Simulation summary

Be₂MgZnGe₄N₈ (Pm); r2SCAN; mean electron mass 0.24 m_e
Cu₄GaP₁₀ (R3m), substitutional Li impurity at the Cu site (6-fold site), sublattice concentration 1/8; PET-OMat-S (machine-learned potential); substitution energy -0.7 eV
In2GaTe2Se (Imm2), (100) surface, 6.3 Å film; r2SCAN; work function 4.7 eV
Cd₅STe₄(010) slab (Cm), 4.5 Å thick film; r2SCAN+D4; ionization energy 5.7 eV
zinc metasilicate (Ibam), substitutional Mo impurity at the Si site, sublattice concentration 1/8; MS-PBEl; net spin moment of the cell 2.001 μB; largest spin moment on one atom 1.537 μB
MgLaPd (P-62m); PBEsol; density of states within about 0.4 eV of the Fermi level 0.736 states/eV per atom
ZnGa₃Al₁₂ (P4/mmm), neutral missing Ga atom (site 2 of 2), 32 atoms per supercell; SOGGA; density of states within about 0.4 eV of the Fermi level 0.406 states/eV per atom
HfTiS4 (C2/m), sheet, 1 layer; HISS; theoretical smallest direct gap 1.659 eV
Ca₂MgS₃ (P-3m1), substitutional Li impurity at the Mg site, sublattice concentration 1/4; PBEsol; substitution energy 2.0 eV
K3WS4 (I-43m), neutral S-on-W antisite, 32-atom cell, from the pure elements; optB88-vdW (remark: doubtful: it includes the strain energy of another functional's geometry); defect formation energy 2.5 eV
ScRh₃(111) slab (Pm-3m), 4.5 Å thick film; r2SCAN+SOC; theoretical band gap 0.0 eV
KAgCO3 (Pcca); PBEsol; bulk modulus 37 GPa
HfZrSn(100) slab (P4/nmm), 10.2 Å thick film; r2SCAN; mean distance to the nearest neighbour 2.954 Å; distance between the film's outermost nuclei 8.555 Å; shortest distance between two atoms 2.872 Å
SiGeS₂Se₂ (P2₁); SevenNet-l3i5+D3(BJ) (machine-learned potential); bulk modulus 16 GPa
MgCdHg₄S₆ (Cm); PBEsol; bulk modulus 60 GPa
NaBa₄Ta₃O₁₂ (Im-3m); PBEsol; mean electron mass 0.76 m_e
Pd₂Au₃Sn₂ (C2/m); PET-OMat-S (machine-learned potential); volume 19 Å³/atom
Y4Zn3Ga (R-3m); PET-OMat-S (machine-learned potential); shear modulus (Hill average) 34.71 GPa; Young's modulus (Hill average) 86.79 GPa; elastic constant C11 111.5 GPa; elastic constant C12 34.74 GPa; elastic constant C13 27.28 GPa; elastic constant C33 119.8 GPa
TiCu3S4 (I-42m), neutral S-on-Ti antisite, 32-atom cell, from the pure elements; r2SCAN; defect formation energy 5.4 eV
SrGe₂O₅ (P-1); HSE06; theoretical widest gap near the Fermi level 4.350 eV; theoretical gap between filled and empty levels 4.350 eV
Ca₄PdIn(001) slab (C2/c), 5.6 Å thick film; HSE06; density of states within about 0.2 eV of the Fermi level 0.553 states/eV per atom
ScAgSn₂Se₄ (P2/m), neutral Sc antisite on the Sn site (site 2 of 2), 32-atom cell, chemical potentials of the pure elements; LDA (remark: doubtful: it includes the strain energy of another functional's geometry); defect formation energy -2.5 eV
Au₅Sb₃ (Pmm2), neutral Au antisite on the Sb site (site 3 of 3), Au-rich environment, 32 atoms per supercell; TM (remark: doubtful: it includes the strain energy of another functional's geometry); defect formation energy 0.7 eV
CaAl2O4 (P21/m), H substituting for O (site 3 of 4), 12.5% H; r2SCAN (remark: doubtful); theoretical gap between filled and empty levels 0.277 eV